DFT results

* AlTe (space group Fm3̄m), using the GaTe cell parameters: OFR2 DOS within ~0.2 eV of E_F 0.446 states/eV per atom, average Fermi velocity 9.638 10⁵ m/s
* BaPtZnIn (space group R3m): DFT-r2SCAN DOS within ~0.2 eV of E_F 0.433 states/eV per atom, average Fermi velocity 5.203 10⁵ m/s
* ordered Hf₀.₅Ti₀.₅IrAuGa (space group P4̄m2): DFT-HSE06 DOS within ~0.2 eV of E_F 0.358 states/eV per atom
* Zr4CN (space group I-4m2), on the lattice of Ti4CN: DFT-PBEsol DOS within ~0.2 eV of E_F 0.426 states/eV per atom, orientationally averaged unscreened plasma frequency 4.749 eV, ħω_p,ab 4.914 eV, bare c-axis plasma frequency ω_p,c 4.400 eV, direction-averaged resistivity scaling figure of merit (ρ_0λ) 11.46 10⁻¹⁶ Ω m², ab-plane ρ × λ 10.12 10⁻¹⁶ Ω m²